{"formula": "orthorhombic In3PS3", "sg": "Pmn21", "xc": "r2SCAN+rVV10", "magnetic moment per atom [μ_B/atom]": 0.00}
{"formula": "Zn12SnSi5O24", "sg": "P1", "xc": "r2SCANh", "magnetic moment per atom [μ_B/atom]": 0.00}
{"formula": "orthorhombic tricobalt boride (Co3B)", "sg": "Pnma", "xc": "DFT (r2SCAN)", "magnetic moment per atom [μ_B/atom]": 1.06, "expt.": "saturation moment per atom 0.833 μB (Fe3C type)"}
{"formula": "orthorhombic BaNdCo2O5", "sg": "Pmmm", "xc": "DFT (r2SCAN)", "remark": "4f moments left out; the magnetic order is undecided", "magnetic moment per atom [μ_B/atom]": 0.10}
{"formula": "orthorhombic Sc6Au5Zn", "sg": "Cmmm", "xc": "DFT (r2SCAN)", "magnetic moment per atom [μ_B/atom]": 0.00}
{"formula": "zircon-type lutetium phosphate", "xc": "r2SCAN+rVV10", "magnetic moment per atom [μ_B/atom]": 0.00}
{"formula": "orthorhombic Mg2HgS3", "sg": "Cmc21", "xc": "DFT (r2SCAN)", "magnetic moment per atom [μ_B/atom]": 0.00}
{"formula": "hexagonal La5Sn3", "sg": "P63/mcm", "xc": "r2SCAN+rVV10", "magnetic moment per atom [μ_B/atom]": 0.36}